PBEsol predicts that Zn3Mn3Se2Te4 (space group P3m1) has a formation energy from the elements of -0.17 eV per atom.
PBEsol gives wurtzite-derived Mg$_{2}$PN$_{3}$ (+1.2% isotropic strain within the (100) plane) an average electron effective mass of 0.38 mₑ.
HSE06 gives CaLaPTe (space group R3m) a formation energy from the elements of -1.76 eV per atom.
B3PW91 predicts that BaMn2F6 (space group P-31m) (spins up-up-down) has a calculated band gap E$_{g}$ of 4.99 eV.